DFT results

EAM (force field) gives hexagonal TaTi5 in P-62m, #189 a C44 of 32.57 GPa, a ν_H of 0.369, a speed of sound (longitudinal, polycrystalline) of 4.804 km s⁻¹, a polycrystalline shear wave velocity of 2.188 km s⁻¹ and a Debye temperature Θ_D from the average sound velocity of 281.3 K.
MACE-MPA-0 (machine-learned potential) gives trigonal CdRbSbCl6 in P312, #149 a C44 of 4.21 GPa, a ν_H of 0.328, a speed of sound (longitudinal, polycrystalline) of 2.494 km s⁻¹, a polycrystalline shear wave velocity of 1.263 km s⁻¹ and a Debye temperature Θ_D from the average sound velocity of 128.9 K.
PET-OMat-S+D3(BJ) (machine-learned potential) gives rhombohedral Mn2Mg5Se3Te4 in R3m, #160 a C44 of 9.33 GPa, a ν_H of 0.378, a speed of sound (longitudinal, polycrystalline) of 3.797 km s⁻¹, a polycrystalline shear wave velocity of 1.680 km s⁻¹ and a Debye temperature Θ_D from the average sound velocity of 183.4 K.
PET-MAD-S 1.6 (machine-learned potential) gives tetragonal ScYSb in P4/nmm, #129 a C44 of 36.49 GPa, a ν_H of 0.245, a speed of sound (longitudinal, polycrystalline) of 4.696 km s⁻¹, a polycrystalline shear wave velocity of 2.730 km s⁻¹ and a Debye temperature Θ_D from the average sound velocity of 305.7 K.
SevenNet-0 (machine-learned potential) predicts that tetragonal AlCo4Pt4 in I4/mmm, #139 has a C44 of 72.35 GPa, a ν_H of 0.380, a speed of sound (longitudinal, polycrystalline) of 4.365 km s⁻¹, a polycrystalline shear wave velocity of 1.918 km s⁻¹ and a Debye temperature Θ_D from the average sound velocity of 271.3 K.
PET-OMat-S (machine-learned potential) gives TaMoCo5Ni in P4/mmm a C44 of 151.2 GPa, a ν_H of 0.275, a speed of sound (longitudinal, polycrystalline) of 5.912 km s⁻¹, a polycrystalline shear wave velocity of 3.295 km s⁻¹ and a Debye temperature Θ_D from the average sound velocity of 479.9 K.
PET-OMat-S (machine-learned potential) predicts that hexagonal PbAu in P6_3/mmc, #194 (using the AuSn cell parameters) has a C44 of 29.05 GPa and a ν_H of 0.430.
PET-MAD-S 1.6+D3(BJ) (machine-learned potential) predicts that hexagonal KIBr2 in P6_3/mmc, #194 (remark: doubtful: it relaxed to a cell whose proportions differ from the given one's by over 8%) has a C44 of 0.49 GPa and a ν_H of 0.452.
EAM (force field) predicts that hexagonal Fe6PtPd in P-6m2, #187 has a C44 of 36.30 GPa, a ν_H of 0.378, a speed of sound (longitudinal, polycrystalline) of 4.249 km s⁻¹, a polycrystalline shear wave velocity of 1.879 km s⁻¹ and a Debye temperature Θ_D from the average sound velocity of 274.4 K.
CHGNet 0.3.0 (machine-learned potential) gives tetragonal VPbNO2 in P4/mmm, #123 a C44 of 72.12 GPa, a ν_H of 0.310, a speed of sound (longitudinal, polycrystalline) of 5.527 km s⁻¹, a polycrystalline shear wave velocity of 2.900 km s⁻¹ and a Debye temperature Θ_D from the average sound velocity of 422.1 K.
BLYP predicts that trigonal RuCs2F6 in P-3m1, #164 has a C44 of 6.74 GPa, a max. atomic spin moment m_s of 1.474 Bohr magnetons, a ν_H of 0.338, a speed of sound (longitudinal, polycrystalline) of 2.647 km s⁻¹, a polycrystalline shear wave velocity of 1.309 km s⁻¹ and a Debye temperature Θ_D from the average sound velocity of 160.3 K.
PET-OMAD-S (machine-learned potential) predicts that V2GaSi in P63/mmc has a C44 of 144.8 GPa, a ν_H of 0.267, a speed of sound (longitudinal, polycrystalline) of 6.291 km s⁻¹, a polycrystalline shear wave velocity of 3.548 km s⁻¹ and a Debye temperature Θ_D from the average sound velocity of 480.1 K.
PET-MAD-S 1.6 (machine-learned potential) gives tetragonal Hg8S3Se4Te in P4/mmm, #123 a C44 of 21.32 GPa, a ν_H of 0.359, a speed of sound (longitudinal, polycrystalline) of 2.931 km s⁻¹, a polycrystalline shear wave velocity of 1.373 km s⁻¹ and a Debye temperature Θ_D from the average sound velocity of 160.2 K.
PET-OMat-S+D3(BJ) (machine-learned potential) predicts that rhombohedral Ga5In2P7 in R3m, #160 has a C44 of 36.24 GPa, a ν_H of 0.267, a H_V (empirical estimate) of 6.284 GPa, a speed of sound (longitudinal, polycrystalline) of 5.484 km s⁻¹, a polycrystalline shear wave velocity of 3.092 km s⁻¹ and a Debye temperature Θ_D from the average sound velocity of 367.4 K.
PET-OMat-S (machine-learned potential) gives tetragonal MnTi4 in I4/m, #87 a C44 of 37.76 GPa, a ν_H of 0.350, a speed of sound (longitudinal, polycrystalline) of 5.820 km s⁻¹, a polycrystalline shear wave velocity of 2.796 km s⁻¹ and a Debye temperature Θ_D from the average sound velocity of 374.0 K.
SevenNet-0 (machine-learned potential) predicts that MgAl2SnO6 in P-3m1 has a C44 of 21.92 GPa, a ν_H of 0.217, a speed of sound (longitudinal, polycrystalline) of 5.336 km s⁻¹, a polycrystalline shear wave velocity of 3.208 km s⁻¹ and a Debye temperature Θ_D from the average sound velocity of 462.3 K.
vdW-DF-C09 gives rhombohedral HgSbP in R3m, #160 a C44 of 18.65 GPa, a ν_H of 0.336, a speed of sound (longitudinal, polycrystalline) of 2.982 km s⁻¹, a polycrystalline shear wave velocity of 1.483 km s⁻¹ and a Debye temperature Θ_D from the average sound velocity of 171.9 K.
DFT (PBEsol) gives hexagonal Ga2NiMg6 in P-62m, #189 a C44 of 30.09 GPa, a ν_H of 0.268, a speed of sound (longitudinal, polycrystalline) of 5.139 km s⁻¹, a polycrystalline shear wave velocity of 2.892 km s⁻¹ and a Debye temperature Θ_D from the average sound velocity of 361.9 K.
PET-OMat-S (machine-learned potential) gives hexagonal In2Cr2C in P6_3/mmc, #194 a C44 of 34.81 GPa, a ν_H of 0.287, a speed of sound (longitudinal, polycrystalline) of 4.596 km s⁻¹, a polycrystalline shear wave velocity of 2.514 km s⁻¹ and a Debye temperature Θ_D from the average sound velocity of 336.8 K.
HSE06 hybrid DFT gives trigonal GaBiSeO6 in P312, #149 a C44 of 77.70 GPa, a ν_H of 0.300, a speed of sound (longitudinal, polycrystalline) of 6.065 km s⁻¹, a polycrystalline shear wave velocity of 3.239 km s⁻¹ and a Debye temperature Θ_D from the average sound velocity of 470.7 K.
PET-MAD-S 1.6 (machine-learned potential) gives tetragonal Zn2Rh4HfCd in P4/mmm, #123 a C44 of 92.72 GPa, a ν_H of 0.298, a speed of sound (longitudinal, polycrystalline) of 4.942 km s⁻¹, a polycrystalline shear wave velocity of 2.652 km s⁻¹ and a Debye temperature Θ_D from the average sound velocity of 358.8 K.
PET-OMat-S (machine-learned potential) gives trigonal SnSi5 in P3m1, #156 a C44 of 40.31 GPa, a ν_H of 0.235, a H_V (empirical estimate) of 7.144 GPa, a speed of sound (longitudinal, polycrystalline) of 6.579 km s⁻¹, a polycrystalline shear wave velocity of 3.870 km s⁻¹ and a Debye temperature Θ_D from the average sound velocity of 451.0 K.
PET-MAD-S 1.6 (machine-learned potential) gives trigonal Al2InP2As in P3m1, #156 a C44 of 30.68 GPa, a ν_H of 0.278, a H_V (empirical estimate) of 5.607 GPa, a speed of sound (longitudinal, polycrystalline) of 5.732 km s⁻¹, a polycrystalline shear wave velocity of 3.177 km s⁻¹ and a Debye temperature Θ_D from the average sound velocity of 370.5 K.
DFT-LDA gives cubic Pd2HfLi in Fm-3m, #225 (using the MgHfPd2 cell parameters) a C44 of 30.55 GPa, a ν_H of 0.433, a speed of sound (longitudinal, polycrystalline) of 3.491 km s⁻¹, a polycrystalline shear wave velocity of 1.200 km s⁻¹ and a Debye temperature Θ_D from the average sound velocity of 160.4 K.